With r²SCAN ΔSCF on r²SCAN+rVV10 geometries, we obtain for a C atom (in a molecule with no bond to the surface; bonded to 3 H and C; one of 2 alike) of intact adsorbed acetylacetone (enol) on OH-terminated α-cristobalite SiO2(101) bearing 4.9 single Si–OH groups per square nanometer (coverage 0.61 × 10¹⁴ cm⁻²) (remark: its lab check passed, but had no case like this) an EB(C 1s) (adsorbate-free surface E_vac = 0, calibrated to one experimental line) of 290.86 eV.